Computed values

Q: What does r2SCAN+rVV10 give for CrRh2Se4 (P-1)?
A: The N(E) within ~0.4 eV of E<sub>F</sub> is 0.346 states/eV per atom and the maximum site-projected spin moment is 3.336 Bohr magnetons.

Q: What does optB88-vdW give for hexagonal Ni1 P1 V1 (P-62m)?
A: The N(E) within ~0.4 eV of E<sub>F</sub> is 0.927 states/eV per atom.

Q: What does hybrid DFT (HSE06) give for Tl substituting for Al in MgV4AlC2 (P-6m2) (1 in 4)?
A: The N(E) within ~0.4 eV of E<sub>F</sub> is 0.421 states/eV per atom.

Q: What does DFT-PBEsol give for trigonal Ge1 Si6 Sn1 (P3m1)?
A: The N(E) within ~0.4 eV of E<sub>F</sub> is 0.104 states/eV per atom.

Task: estimate the DFT-PBEsol result for hexagonal Ag8 Ba1 Sr1 Zn2 (P-6m2).
Answer: N(E) within ~0.4 eV of E<sub>F</sub> 0.399 states/eV per atom, G<sub>H</sub> 25.41 GPa, Hill-averaged Young's modulus 68.24 GPa, elastic constant C<sub>11</sub> 101.0 GPa, elastic constant C<sub>12</sub> 47.28 GPa and elastic constant C<sub>13</sub> 59.57 GPa

Task: estimate the HISS result for a lead-for-iron substitution (PbFe) in CuAl2-type Fe<sub>2</sub>B (1 in 16).
Answer: N(E) within ~0.4 eV of E<sub>F</sub> 0.214 states/eV per atom, spin polarization near the Fermi level -16.42 %, total spin magnetic moment of the cell 40.21 Bohr magnetons and maximum site-projected spin moment 3.057 Bohr magnetons

Task: estimate the DFT (r2SCAN) result for a neutral Al vacancy in Zr2AlC (R-3m) (28-atom cell).
Answer: N(E) within ~0.4 eV of E<sub>F</sub> 0.395 states/eV per atom

Q: What does hybrid DFT (HSE06) give for Zr substituting for Ti (site 2 of 2) in Ti3GaO (Cmcm) (1 in 18)?
A: The N(E) within ~0.4 eV of E<sub>F</sub> is 0.464 states/eV per atom.

Task: estimate the DFT (LDA) result for a neutral magnesium-on-calcium antisite defect (MgCa) in tetragonal Al4 Ca2 Ga3 Mg1 (P-4m2) (30-atom cell).
Answer: N(E) within ~0.4 eV of E<sub>F</sub> 0.314 states/eV per atom

Task: estimate the AM05 result for orthorhombic B4 Nb1 Sr1 (Cmmm).
Answer: N(E) within ~0.4 eV of E<sub>F</sub> 0.278 states/eV per atom

Q: What does DFT-PBEsol give for a hafnium-for-niobium substitution (Hf<sub>Nb</sub>) in tetragonal Ge2 Nb1 V2 Zr1 (P4mm) (1 in 4)?
A: The N(E) within ~0.4 eV of E<sub>F</sub> is 0.507 states/eV per atom.

Task: estimate the DFT-PBEsol result for a ruthenium-for-cobalt substitution (RuCo) (site 4 of 7) in trigonal Co7 Ir1 Rh6 (P3m1) (4.76% Ru).
Answer: N(E) within ~0.4 eV of E<sub>F</sub> 1.292 states/eV per atom, spin polarization near the Fermi level -0.50 %, total spin magnetic moment of the cell 36.34 Bohr magnetons and maximum site-projected spin moment 1.810 Bohr magnetons

Q: What does rVV10 give for hexagonal GaTe?
A: The N(E) within ~0.4 eV of E<sub>F</sub> is 0.044 states/eV per atom.

Task: estimate the AM05 result for monoclinic Au1 Ni1 Sn6 (C2/m) (remark: doubtful).
Answer: N(E) within ~0.4 eV of E<sub>F</sub> 0.472 states/eV per atom

Q: What does r2SCAN+rVV10 give for a neutral silicon-on-cobalt antisite defect (SiCo) in tetragonal Co1 Fe1 Hf1 Si2 (I-4m2) (25-atom cell)?
A: The N(E) within ~0.4 eV of E<sub>F</sub> is 0.468 states/eV per atom.

Task: estimate the HISS result for a neutral Ta interstitial in Ta2AlC (R3m) (28-atom cell).
Answer: N(E) within ~0.4 eV of E<sub>F</sub> 0.272 states/eV per atom